DFT results

## Pt2Cu [I4/mmm]
DFT (PBE) results
density: 17.37 g/cm^3
energy above the lowest-energy combination of other phases: 30 meV per atom
cohesion energy: 4.96 eV/atom
D(EF): 1.33 per eV per atom

## SnMoTi₂ [P4/mmm], Heᵢ defect
r2SCAN meta-GGA results
E_bind (single He interstitial): -3.25 eV
ΔV on adding one He atom: 7.7 Å³
change in total cell magnetisation on addition of one helium atom: 0.00 μB